Simulation summary

r2SCAN molecular dynamics predicts that the recoil ejection of SiF from the surface of dimerized Si(100) (2×1) carrying 3.4 F atoms/nm² on former OH sites of an adlayer of one OH and one H per dimer, with all OH lined up on one side of the row (8.666 eV of recoil energy imparted along the outward normal to the entire SiF moiety, attached via 3 Si–Si bonds with its Si lying 1.51 Å beneath the topmost atom, 1.18 nm² simulation cell, 0 K, single run) has a normal kinetic energy of SiF at 100.3 fs of 1.07 eV, a normal kinetic energy of SiF at 125.8 fs of 0.79 eV and a normal kinetic energy of SiF at 155.8 fs of 0.61 eV.